Calculated properties

interstitial O in a stack of amorphous HfO2 between TaN(001) electrodes with 4.8 more O per nm², 9.7 Å from the electrode's outer plane at interface 1, in the amorphous HfO2, 8.0×10¹³ per cm² / DFT (r2SCAN) (remark: one site in one model; includes a wider rearrangement of the stack; a lone defect's would differ; only one void was searched; not checked against measurements) / formation energy with the electron reservoir at the electrode Fermi level and O2 molecules as the atomic reservoir -3.84 eV
an O vacancy in a stack of amorphous HfO2 between TiN(001) electrodes, 6.2 Å from the electrode's outer plane at interface 1, in the amorphous HfO2, at a site bonded to 3 Hf, 8.6×10¹³ per cm² / DFT (r2SCAN) (remark: one site in one model; includes a wider rearrangement of the stack; a lone defect's would differ; not checked against measurements) / formation energy with the electron reservoir at the electrode Fermi level and O2 molecules as the atomic reservoir 6.02 eV / energy cost of moving oxygen from this site to an interstitial site deep in the electrode (negative when favourable) 7.61 eV / energy change on transferring O from this site to a pre-existing N vacancy in the gate metal (negative if favorable) 1.39 eV / energy to move O from this site to the nearer interface (negative if favorable) 1.85 eV
F on O's site in a stack of amorphous HfO2 and amorphous SiO2 between TiN(001) electrodes with 1.7 more O per nm², 2.1 Å from the electrode's outer plane at interface 1 (with the amorphous HfO2), at a site bonded to 2 Hf + 1 Ti, 8.6×10¹³ per cm² / LAK (remark: one site in one model; not checked against measurements) / ΔE_f at the gate-electrode Fermi level, F2 and O2 molecules as references 0.40 eV
H replacing O in amorphous HfO2 between platinum (111) electrodes, 1.9 Å from the electrode's outer plane at interface 1, at a site bonded to 2 Hf + 1 Pt, 9.9×10¹³ per cm² / DFT (r2SCAN) (remark: one site in one model; the defect moves or rebonds away from this site; includes a wider rearrangement of the stack; not checked against measurements) / ΔE_f at the gate-electrode Fermi level, H2 and O2 molecules as references 1.79 eV
Zr-site Al in the TiN(111)/o-phase Hf0.5Zr0.5O2/TiN(111) capacitor enriched in O by 5.6 atoms/nm², 5.4 Å from the electrode's outer plane at interface 1, in the orthorhombic Hf0.5Zr0.5O2, at a site bonded to 7 O, 6.3×10¹³ per cm² / LAK (remark: one site in one model; not checked against measurements) / defect formation energy, Fermi level at that of the electrode, fcc Al and hcp Zr references 1.13 eV
Cl on O's site in a stack of orthorhombic Hf0.5Zr0.5O2 between W(001) electrodes with 6.0 more O per nm², 1.5 Å from the electrode's outer plane at interface 1, at a site bonded to 1 W + 2 Zr, 7.5×10¹³ per cm² / DFT (r2SCAN) (remark: one site in one model; the defect moves or rebonds away from this site; not checked against measurements) / ΔE_f at the gate-electrode Fermi level, Cl2 and O2 molecules as references 3.49 eV
interstitial H in a stack of monoclinic HfO2(010) between Mo(110) electrodes with 5.6 more O per nm², 7.8 Å from the electrode's outer plane at interface 1, in the monoclinic HfO2, 9.4×10¹³ per cm² / DFT (r2SCAN) (remark: one site in one model; only one void was searched; not checked against measurements) / formation energy with the electron reservoir at the electrode Fermi level and H2 molecules as the atomic reservoir 1.34 eV
La replacing Hf in amorphous HfO2 between ruthenium (0001) electrodes, 9.4 Å from the electrode's outer plane at interface 2, in the amorphous HfO2, at a site bonded to 7 O, 10.5×10¹³ per cm² / hybrid DFT (HSE06) (remark: one site in one model; includes a wider rearrangement of the stack; run without spin; a hybrid's energy for a metal is a doubtful reference; not checked against measurements) / E_form at the electrode E_F vs. dhcp La and hcp Hf -1.13 eV
an O vacancy in a stack of monoclinic ZrO2(010) between TiN(001) electrodes, 4.6 Å from the electrode's outer plane at interface 1, in the monoclinic ZrO2, at a site bonded to 3 Zr, 9.2×10¹³ per cm² / DFT (r2SCAN) (remark: one site in one model; includes another atom's leaving its site; not checked against measurements) / formation energy with the electron reservoir at the electrode Fermi level and O2 molecules as the atomic reservoir 5.79 eV / scavenging energy to move this site's O into the electrode (negative if favourable) (on an inner site of the electrode's N in its middle plane, which is pushed towards the interface or into it) 7.27 eV / energy change on transferring O from this site to a pre-existing N vacancy in the gate metal (negative if favorable) 1.21 eV / energy to move O from this site to the nearer interface (negative if favorable) 0.25 eV
La_Hf in an amorphous-HfO2 stack with Ti3AlC(001) electrodes on both sides, 9.3 Å from the electrode's outer plane at interface 1, in the amorphous HfO2, at a site bonded to 7 O, 7.2×10¹³ per cm² / LAK (remark: one site in one model; includes a wider rearrangement of the stack; far spins add noise; not checked against measurements) / E_form at the electrode E_F vs. dhcp La and hcp Hf 1.11 eV
interstitial N in a stack of monoclinic HfO2(010) between W(110) electrodes, 1.3 Å from the electrode's outer plane at interface 1, 9.4×10¹³ per cm² / DFT (PBEsol) (remark: one site in one model; not checked against measurements) / formation energy with the electron reservoir at the electrode Fermi level and N2 molecules as the atomic reservoir -2.86 eV
Al on Si's site in a stack of amorphous SiO2 between TaN(001) electrodes with 4.0 more O per nm², 9.5 Å from the electrode's outer plane at interface 1, in the amorphous SiO2, at a site bonded to 4 O, 8.0×10¹³ per cm² / hybrid DFT (HSE06) (remark: one site in one model; includes another atom's leaving its site; includes a wider rearrangement of the stack; a lone defect's would differ; a hybrid's energy for a metal is a doubtful reference; not checked against measurements) / formation energy at the electrode's Fermi level (against fcc Al and Si) 0.11 eV
oxygen vacancy in a metal-insulator-metal structure with amorphous Al2O3 and Ru(0001) electrodes, 2.2 Å from the electrode's outer plane at interface 2, at a site bonded to 2 Al + 1 Ru, 10.5×10¹³ per cm² / hybrid DFT (HSE06) (remark: one site in one model; run without spin; not checked against measurements) / formation energy with the electron reservoir at the electrode Fermi level and O2 molecules as the atomic reservoir 3.87 eV / energy cost of moving oxygen from this site to an interstitial site deep in the electrode (negative when favourable) 4.96 eV / energy to move O from this site to the nearer interface (negative if favorable) 0.88 eV
F-for-O substitution in the W(110)/a-Al2O3/W(110) stack (excess O: 6.2 nm⁻²), 1.8 Å from the electrode's outer plane at interface 1, at a site bonded to 1 Al + 3 W, 8.8×10¹³ per cm² / hybrid DFT (HSE06) (remark: one site in one model; the defect moves or rebonds away from this site; not checked against measurements) / ΔE_f at the gate-electrode Fermi level, F2 and O2 molecules as references 0.46 eV
interstitial Cl in a metal/insulator/metal stack of amorphous SiO2 between Ru(0001) electrodes, with 1.1 more O per nm², 1.9 Å from the electrode's outer plane at interface 1, 10.5×10¹³ per cm² / DFT (r2SCAN) (remark: one site in one model; not checked against measurements) / formation energy with the electron reservoir at the electrode Fermi level and Cl2 molecules as the atomic reservoir -2.76 eV
interstitial O in a stack of amorphous Al2O3 between Mo(110) electrodes, 3.3 Å inside the electrode from interface 1, 8.9×10¹³ per cm² / DFT (r2SCAN) (remark: one site in one model; not checked against measurements) / formation energy with the electron reservoir at the electrode Fermi level and O2 molecules as the atomic reservoir -0.76 eV